Compound; Case; Method; Remark; Minimum harmonic wavenumber among the band's modes [cm⁻¹]; ω_harm (highest mode of the band) [cm⁻¹]; Harmonic frequency (E ⊥ surface) [cm⁻¹]; Harmonic frequency ω as probed by a surface-parallel IR field [cm⁻¹]
α-cristobalite SiO2(101) surface with 4.9 single silanol groups per nm²; "band of the O-H stretch of weakly hydrogen-bonded OH bonded to Si (the higher in wavenumber of 2 such; 2 modes per cell) at the reacting site before the step Hf-O-H* + HfCl4 → Hf-O-HfCl3* + HCl (earlier: HfCl4 binds at O-H and loses Cl as HCl, then H2O replaces the grafted group's Cl with OH, releasing HCl (three times)), 1.6 nm² cell"; r2SCAN+rVV10; such values missed their lab check in r2SCAN+rVV10; 3747; 3777; 3750; 3763